[DFT-HSE06] monoclinic HfO2 (No. 14), nearest-neighbor S_O–C_O pair, charge +1, spin 1/2, on the O site with 3 Hf at a mean 2.08 Å and the O site with 3 Hf at a mean 2.08 Å, about C1 symmetry, nucleus: Hf with 6 O at 2.04 to 2.23 Å and 1 C at 2.37 Å, 2.37 Å from the atom with the most spin: Voronoi atomic spin population ρ = 0.043 electrons, atomic s spin population ρs (PAW sphere) = 0.002 electrons, net p-electron spin within the atom's projector augmented-wave sphere = 0.004 electrons, d-projected spin magnetization within the atom's PAW sphere = 0.030 electrons
[DFT-HSE06] 4H-SiC (No. 186), nearest-neighbor F_i–Ti_Si pair, 4H polytype, charge 0, spin 1/2, on the quasi-cubic site of Si, about Cs symmetry, nucleus: Ti with 1 F at 1.87 Å, 4 C at 1.99 to 2.20 Å and 3 Si at 2.53 to 2.58 Å, part of the defect and with the most spin (remark: this charge is never the stable one): Voronoi atomic spin population ρ = 0.664 electrons, atomic s spin population ρs (PAW sphere) = 0.005 electrons, net p-electron spin within the atom's projector augmented-wave sphere = 0.009 electrons, d-projected spin magnetization within the atom's PAW sphere = 0.623 electrons
[PBEsol on HSE06 geometries] GaP, nearest-neighbor V_Ga–S_P pair, charge 0, spin 1, about C3v symmetry, nucleus: P with 4 Ga at 2.36 to 2.37 Å, 3.91 Å from the atom with the most spin, mean of 3 alike: Voronoi atomic spin population ρ = 0.034 electrons
[DFT-HSE06] monoclinic ZrO2, Ru_Zr center, charge -1, spin 1/2, about C1 symmetry, nucleus: Zr with 7 O at 2.05 to 2.27 Å, 3.17 Å from the atom with the most spin: Voronoi atomic spin population ρ = 0.001 electrons, atomic s spin population ρs (PAW sphere) = 0.002 electrons
[DD-PBE0 on HSE06 geometries] zircon-type HfSiO4, nearest-neighbor H_i–Al_Si pair, charge +1, spin 1/2, about C1 symmetry, nucleus: Hf with 8 O at 2.05 to 2.31 Å, 2.2 Å from the atom with the most spin: Voronoi atomic spin population ρ = -0.009 electrons
[DD-PBE0 on HSE06 geometries] Si, nearest-neighbor Li_i–V_Si pair, charge +1, spin 1, about C3v symmetry, nucleus: Si with 3 Si at 2.32 to 2.35 Å and 1 Li at 2.48 Å, with the most spin, mean of 3 alike: Voronoi atomic spin population ρ = 0.316 electrons
[PBEsol on HSE06 geometries] HfZrO4 (No. 7), nearest-neighbor V_O–Sc_Hf pair, polar orthorhombic phase, Hf and Zr in alternate (001) planes, charge 0, spin 1/2, on the O site with 2 Hf and 1 Zr at a mean 2.11 Å, about C1 symmetry, nucleus: Hf with 6 O at 2.02 to 2.22 Å, 3.61 Å from the atom with the most spin: Voronoi atomic spin population ρ = 0.147 electrons
[DD-PBE0 on HSE06 geometries] Ge, nearest-neighbor N_Ge–In_Ge pair, at the measured lattice, charge -1, spin 1/2, about C3v symmetry, nucleus: Ge with 4 Ge at 2.45 to 2.47 Å, 6.36 Å from the atom with the most spin, mean of 6 alike (remark: the cell is far too small for this state; sensitive to the k-mesh): Voronoi atomic spin population ρ = 0.012 electrons
[DD-PBE0 on HSE06 geometries] A-La2O3, Sc_La center, charge -1, spin 1/2, about Cs symmetry, nucleus: La with 7 O at 2.33 to 2.77 Å, 6.73 Å from the atom with the most spin, mean of 2 alike (remark: the cell is far too small for this state): Voronoi atomic spin population ρ = 0.004 electrons
[DFT-HSE06] GaN, nearest-neighbor Sn_Ga–Mn_Ga pair, charge 0, spin 5/2, about C1 symmetry, nucleus: Sn with 4 N at 2.00 to 2.05 Å, part of the defect, 3.24 Å from the atom with the most spin: Voronoi atomic spin population ρ = 0.011 electrons, atomic s spin population ρs (PAW sphere) = 0.003 electrons, net p-electron spin within the atom's projector augmented-wave sphere = 0.003 electrons, d-projected spin magnetization within the atom's PAW sphere = 0.005 electrons, f-electron spin density integrated over the atomic PAW sphere = 0.001 electrons
[DD-PBE0 on HSE06 geometries] alpha-quartz SiO2 (No. 154), nearest-neighbor Cu_i–Ge_Si pair, charge +2, spin 1/2, about C1 symmetry, nucleus: Si with 4 O at 1.57 to 1.69 Å, 2.75 Å from the atom with the most spin: Voronoi atomic spin population ρ = 0.000 electrons